First-principles data

| crystal | space group | theory | result |
|---|---|---|---|
| Ag2AlTe3 | Cc, no. 9 | r²SCAN+rVV10 | elastic tensor component C11 64.2 GPa; elastic tensor component C12 43.5 GPa; elastic tensor component C13 40.3 GPa; elastic tensor component C22 69.2 GPa; elastic tensor component C23 38.4 GPa; elastic tensor component C33 67.3 GPa |
| La2TaIr4Ge3 | P-4m2, no. 115 | r²SCAN | elastic tensor component C11 225 GPa; elastic tensor component C12 134 GPa; elastic tensor component C13 135 GPa; elastic tensor component C33 226 GPa; elastic tensor component C44 60.0 GPa; elastic tensor component C66 67.8 GPa |
| La10Ga5Br4 | I4/mcm, no. 140 | r²SCAN+rVV10 | imaginary part of the interband dielectric function at 3 eV 8.7; imaginary part of the interband dielectric function at 5 eV 5.4 |
| Tl5Ce2Br12 | C2/m, no. 12 | r²SCAN+U | shortest Ce–Br bond length 2.85 Å; shortest Tl–Br bond length 2.97 Å |
| Pd2RhTe6 | P-31m, no. 162 | r²SCAN+rVV10 | EFG Vzz (Pd) 2.08 ×10²¹ V/m²; η of the EFG at Pd 0.00; Pd quadrupolar coupling constant CQ (absolute value) 33.2 MHz; highest zero-field quadrupole resonance frequency of the Pd nuclei 9.97 MHz; EFG Vzz (Rh) 2.32 ×10²¹ V/m²; η of the EFG at Rh 0.00 |
| Ba3EuF10 | P-1, no. 2 | r²SCAN | ΔEf -3.83 eV/atom |
| PtInGe | P4/nmm, no. 129 | r²SCAN | elastic tensor component C11 151 GPa; elastic tensor component C12 103 GPa; elastic tensor component C13 96.3 GPa; elastic tensor component C33 150 GPa; elastic tensor component C44 32.7 GPa; elastic tensor component C66 28.3 GPa |
| Nb3SIBr3Cl3 | P3m1 | HSE06 | theoretical minimum direct band gap 1.68 eV; theoretical band gap including spin-orbit coupling 1.67 eV; theoretical direct band gap with SOC 1.67 eV |
| Fe2TiV3(PO4)6 | P1, no. 1 | r²SCAN+U | P 3p orbital occupancy per atom 1.0; VBM-referenced center of mass of the occupied P 3p partial DOS -7.06 eV; O 2p orbital occupancy per atom 5.0; VBM-referenced center of mass of the occupied O 2p partial DOS -4.84 eV |
| InIBr4 | C2/c, no. 15 | HSE06 | theoretical bandgap 2.97 eV |
| K3LiHf2Te6 | C2/m | r²SCAN+rVV10 | K 3p orbital occupancy per atom 6.0; VBM-referenced center of mass of the occupied K 3p partial DOS -14.19 eV; Hf 5d orbital occupancy per atom 2.7; Te 5s orbital occupancy per atom 1.8; VBM-referenced center of mass of the occupied Te 5s partial DOS -10.52 eV; Te 5p orbital occupancy per atom 4.8 |
| V6RuRh | Cmmm, no. 65 | r²SCAN | plasma frequency 4.47 eV; rms band velocity at the Fermi level 3.62 ×10⁵ m/s; electrical resistivity times electron MFP 10.1 ×10⁻¹⁶ Ω m²; ωp,min 4.31 eV; max. plasma freq. 4.70 eV; ρ × λ (best axis) 9.50 ×10⁻¹⁶ Ω m² |